Formula; Space group; Method; Remark; Result
BaAuSeF; P4/nmm, no. 129; PBEsol; -; volume 21.3 Å³ per atom
ordered Sc2Sn0.5Si0.5O2; Cmmm, no. 65; PBEsol; doubtful: the cell and its end members may not have kept one structure; energy of mixing from Sc2SnO2 and Sc2SiO2 in the I4/mmm structure 3.778 meV/atom